{"formula": "Co₂Pt", "sg": "No. 141", "xc": "DFT-PBEsol", "density of states within about 0.4 eV of the Fermi level [states/eV per atom]": 1.149, "spin polarisation near the Fermi level [%]": -52.91, "largest spin moment on one atom [μB]": 1.797}
{"formula": "Cs3BAs2", "sg": "C2/c", "xc": "DFT (r2SCAN)", "energy of formation [eV per atom]": -0.5}
{"formula": "La₂VAsO₈", "sg": "No. 119", "xc": "DFT (r2SCAN)", "remark": "doubtful", "hole mass (harmonic mean over directions) [m_e]": 1.707}
{"formula": "CuZnAs(0001) surface", "sg": "No. 164", "case": "t_film = 14.4 Å", "xc": "WC", "remark": "doubtful: it includes the strain energy of another functional's geometry", "surface energy [J/m²]": 0.6}
{"formula": "cubic BaSi₂", "expt.": "BaSi2 (orthorhombic BaSi2 type, Pnma): band gap = 1.3 eV (300 K, indirect)", "xc": "HISS", "calculated widest gap near the Fermi level [eV]": 0.513, "calculated gap between filled and empty levels [eV]": 0.513}
{"formula": "TaMo₁₀(100) surface", "sg": "No. 12", "case": "t_film = 16.8 Å", "xc": "DFT (r2SCAN)", "surface energy [J/m²]": 3.5}
{"formula": "BaYNO(100) surface", "sg": "No. 29", "case": "t_film = 10.7 Å", "xc": "mBEEF", "remark": "doubtful: it includes the strain energy of another functional's geometry", "surface energy [J/m²]": 0.8}
{"formula": "Ta₂Se", "sg": "No. 129", "case": "Ge_Ta (13-fold site), 6.25% Ge doping", "xc": "SCAN+rVV10", "density of states within about 0.4 eV of the Fermi level [states/eV per atom]": 0.461}
{"formula": "Nb₆AlGaC₂", "sg": "No. 38", "xc": "DFT (LDA)", "calculated band gap [eV]": 0.0}
{"formula": "LaIrSn", "sg": "P-62m", "xc": "r2SCAN+SOC", "density of states within about 0.2 eV of the Fermi level [states/eV per atom]": 0.586}
{"formula": "ZrAuZn₂(110) surface", "sg": "No. 225", "case": "t_film = 6.7 Å", "xc": "hybrid DFT (HSE06)", "remark": "doubtful: it includes the strain energy of another functional's geometry", "surface energy [J/m²]": 1.3}
{"formula": "rhombohedral perovskite LaCuO₃", "xc": "PBEsol+DMFT", "largest lasting moment of a d shell in the paramagnet [μB]": 0.112, "largest instantaneous moment of a d shell [μB]": 0.942}
{"formula": "Ta4W5", "sg": "I4/mmm", "case": "(101) surface, 12.1 Å film", "xc": "hybrid DFT (HSE06)", "density of states within about 0.2 eV of the Fermi level [states/eV per atom]": 0.633}
{"formula": "YbAgIn₂", "sg": "No. 63", "xc": "DFT-PBEsol", "shear modulus (Hill average) [GPa]": 31.84, "Young's modulus (Hill average) [GPa]": 81.75, "highest zone-centre vibration of the computed cell [cm⁻¹]": 157.1, "Poisson's ratio (Hill average)": 0.284, "longitudinal speed of sound in a polycrystal [km/s]": 3.372, "transverse speed of sound in a polycrystal [km/s]": 1.852}
{"formula": "TaWMo₁₄", "sg": "No. 123", "case": "neutral Ta_Mo (site 2 of 5), 32-atom host supercell", "xc": "DFT (r2SCAN)", "mean outward shift of the defect site's first shell of neighbours [Å]": 0.023, "largest shift of a host atom [Å]": 0.023}
{"formula": "α-WP₂", "case": "Ag_W, 16.7% Ag doping", "xc": "TM", "density of states within about 0.4 eV of the Fermi level [states/eV per atom]": 0.351}